First-principles data

3C-CSi, $\mathrm{W_{Si}}$ defect | DD-RSH-CAM | distance from the W atom to its nearest neighbour, C (charge +2) 1.94 Å | displacement of the W atom from the lattice site (charge +2) 0.01 Å | distance from the W atom to its nearest neighbour, C (charge +1) 1.98 Å | displacement of the W atom from the lattice site (charge +1) 0.00 Å | distance from the W atom to its nearest neighbour, C (charge 0) 2.02 Å | displacement of the W atom from the lattice site (charge 0) 0.01 Å
SiCl$_2$ surface species on tetragonal MoSi$_2$(110) with Mo and Si in the outermost layer | rev-vdW-DF2 | zero-point energy change on adsorption 0.04 eV | net Bader charge on the adsorbate -0.20 e | work function change on adsorption (one adsorbate per 1.25 nm²) 0.34 eV | highest harmonic wavenumber of the adsorbate 511 cm-1
dissociation of adsorbed CH$_3$CHCHCH$_2$ into adsorbed CH$_2$CHCHCH$_2$ and H on Mo(110) | RPBE//rev-vdW-DF2 (remark: not checked against measurements) | reaction energy (each species adsorbed separately) -0.40 eV
HBr attack on a GaCl$_2$(H$_2$O)-AsH$_2$ cluster representing GaAs with Ga–As bond rupture in aqueous medium, route starting with metal binding of the new group, in 1 M pre-associated etchant with 3 extra explicit solvent waters | r2SCAN-D4/SMD//B3LYP-D4 (remark: this method missed its lab check; the change with temperature is unreliable; the metal has fewer neighbors than in many solids, so may react far more easily than its film; the metal may hold too few waters; ωB97M-V's barriers on metals are below measured ones) | log10 of the Eyring rate per bond in s⁻¹ (80 °C, 1 mol/L of preassociated etchant) 6.3
amorphous multicomponent oxide with In, Ga and Zn cations in a mole ratio of 3:1:2, O atom (neighbours Ga at 1.88 Å (which has 4 O), Zn at 1.94 Å (4 O), Ga at 2.07 Å (5 O)), defect-free, melt-quenched sample 4 | HSE06 ΔSCF on r2SCAN geometries (remark: not checked against measurements; a learned potential made the glass) | core-level O 1s binding-energy shift (relative to its element's mean in the defect-free film) -0.03 eV
[Ti(C$_2$H$_3$O$_2$)(OH)$_3$(H$_2$O)](aq) + C$_2$H$_4$O$_2$(aq) = [TiO(C$_2$H$_3$O$_2$)$_2$(H$_2$O)$_2$](aq) + H$_2$O, ligand, in any protonation state: acetate | ωB97M-V/SMD//B3LYP-D4 with no outer waters (remark: not checked against measurements, and ωB97M-V/SMD's mean absolute error on binding constants is 8.1 log units) | log10 of the equilibrium constant at 25 °C 1.7 | standard Gibbs energy of reaction at 25 °C -9.8 kJ/mol
M-phase (P21/c) ZrO$_2$ (100) film with 6 layers of metal ions and vacuum on both sides, surface loading of 4 H$_2$O for every 28 Å² of each face | r2SCAN+rVV10 (remark: not checked against measurements; some molecules are loosely bound and turn easily; sensitive to the arrangement of H) | spacing between cation layers 1 and 2 (counted from the face with the higher vacuum level) 2.263 Å | spacing between cation layers 2 and 3 (counted from the face with the higher vacuum level) 2.800 Å | spacing between cation layers 3 and 4 (counted from the face with the higher vacuum level) 2.264 Å | spacing between cation layers 4 and 5 (counted from the face with the higher vacuum level) 2.802 Å | spacing between cation layers 5 and 6 (counted from the face with the higher vacuum level) 2.264 Å
amorphous multicomponent oxide with In, Ga and Zn cations in a mole ratio of 1:4:1, Ga atom (neighbours O at 1.90, 1.92, 1.94 and 2.07 Å; nearest metal Ga at 2.84 Å; 1.86 Å from the defect) with the most spin in its sphere at an O vacancy (charge +1; the missing O was bonded to 3 In and 1 Ga; nearest metals Ga at 1.9 Å, In at 2.3 Å, In at 2.6 Å, In at 2.6 Å and Ga at 3.2 Å) | LAK on r2SCAN geometries (remark: a learned potential made the glass; this form is never the stable one in HSE06) | net s spin on the atom (in its PAW sphere) 0.074 electrons | net p spin on the atom (in its PAW sphere) 0.059 electrons | net d spin on the atom (in its PAW sphere) 0.007 electrons
Ge [Fd-3m], Ge-site C impurity at the 90-degree Shockley partial dislocation, Burgers vector 1/6⟨112⟩, line along ⟨110⟩, glide plane (111), core structure: glide set, with the double-period reconstruction, one defect per 16.1 Å of line | r2SCAN meta-GGA | distance from C to its nearest atom (at the core, charge 0) 2.05 Å | Löwdin charge of C (at the core, charge 0) -0.64 e | distance of its best site from the core's centre (charge 0) 4.4 Å | excess Voronoi volume of its best site in the clean core (charge 0) -5.8 %
reaction Ru(CH2CHCHCH2)(PhEt)(g) + 32 O3(g) → Ru(s) + 12 CO2(g) + 32 O2(g) + 8 H2O(g), PhEt: ethylbenzene | RPBE//rev-vdW-DF2 (remark: this method missed its lab check, putting depositions too far uphill) | electronic reaction energy -113.30 eV | reaction free energy with each gas at 1 bar (200 °C) -125.91 eV | reaction free energy with each gas at 1 bar (300 °C) -128.65 eV | reaction free energy with each gas at 1 bar (400 °C) -131.33 eV
a-SiO$_2$ in the dried state (surface concentration of free OH: 1.4/nm²) with Si sites that are strained and exposed, SiHCl3 adsorbed, 1.45 nm² supercell | transition-state theory on HSE06-D3(BJ)//r2SCAN+rVV10 (remark: not checked against measurements; one patch of a glass that a learned potential made; the slab has a lower form) | Arrhenius activation energy of molecular desorption (250 °C) 0.60 eV | log10 of the rate constant of molecular desorption in s⁻¹ (150 °C) 8.8 | log10 of the rate constant of molecular desorption in s⁻¹ (250 °C) 10.2 | log10 of the rate constant of molecular desorption in s⁻¹ (350 °C) 11.1 | log10 of the rate constant of molecular desorption in s⁻¹ (450 °C) 11.8
Al(CH$_3$)$_3$···CH$_3$CH(CH$_3$)OH reactant complex on the gas-phase protonolysis pathway to Al(CH$_3$CH(CH$_3$)O)(CH$_3$)$_2$ + CH$_4$, S = 0 | ωB97X-D3(BJ) | H-C distance (bond that the reaction forms) 2.94 Å | H-C Mayer bond order (bond that the reaction forms) 0.00
the gas-phase dissociation SiFBrI2 → SiFBrI + I | CCSD(T)//ωB97X-D3(BJ) (remark: not checked against measurements) | bond dissociation energy at 0 K 3.01 eV
bare C54-TiSi2(001), N atom (in C12H29N3Ta; bonded to 2 C and Ta, and to Ti of the surface) of reacted Ta(NtBu)(NEt2)3 (split into C12H29N3Ta (on Si and Ti) and C4H10N (on Si and Ti)), coverage 0.64 per nm² | r2SCAN ΔSCF on r2SCAN+rVV10 geometries (remark: its lab check passed, but had no case like this; the thin slab distorts; the surface is metastable, as it has a lower form; other products may be lower) | core-level N 1s binding energy (from the Fermi level, calibrated to one measured line) 398.44 eV
amorphous InGaZnO$_4$ with a low mass density of 4.75 g cm⁻³, O atom (bonded to 1 Ga and 2 Zn; to 1 In, 1 Ga and 2 Zn without the defect; 3.02 Å from the defect) at an O vacancy (charge 0; the missing O was bonded to 1 In and 2 Zn; nearest metals In at 2.0 Å, Zn at 2.2 Å, Zn at 2.6 Å, Ga at 3.1 Å and Ga at 3.3 Å) | r2SCAN meta-GGA (remark: not checked against measurements; a learned potential made the glass; includes a lasting rearrangement of the glass; with the core hole its sign may differ) | initial-state O 1s binding-energy shift (relative to its element's mean in the defect-free film) -0.35 eV | initial-state O 1s binding-energy shift (relative to the same atom without the defect) -0.32 eV
pristine (101) facet of anatase TiO$_2$, O atom (in MoO2; bonded to Mo) of the adsorbed product of the step MoO2Cl* → MoO2* + Cl* (earlier: MoO2Cl2 dissociates at its bond to Cl), adsorbed at a surface density of 0.86 × 10¹⁴ per cm² | PBEsol ΔSCF on r2SCAN+rVV10 geometries (remark: its lab check passed, but had no case like this; the product may have lower forms) | core-level O 1s binding energy (from the vacuum level of the adsorbate-free surface, calibrated to one measured line) 536.10 eV | core-level O 1s binding-energy shift (relative to the substrate's own line) 0.43 eV